Computed values

* wurtzite GaN (space group P63mc), P on N's site next to P on N's site, charge +1, spin 1/2, about Cs symmetry, nucleus: Ga with 3 N at 1.92 to 1.93 Å and 1 P at 2.24 Å, 2.24 Å from the atom with the most spin, mean of 2 alike: r2SCAN on HSE06 geometries (remark: this charge is never the stable one) e²qQ/h for ⁶⁹Ga 13.3 MHz, net unpaired spin inside the atomic Voronoi polyhedron -0.001 electrons
* monoclinic Ga2O3, calcium-for-gallium substitution paired with a germanium-for-gallium substitution, charge +1, spin 1/2, on the Ga site with 4 O at a mean 1.84 Å and the Ga site with 6 O at a mean 2.00 Å, about C1 symmetry, nucleus: Ga with 4 O at 1.81 to 1.91 Å, 1.91 Å from the atom with the most spin: DD-PBE0 on HSE06 geometries e²qQ/h for ⁶⁹Ga 37.8 MHz, net unpaired spin inside the atomic Voronoi polyhedron -0.005 electrons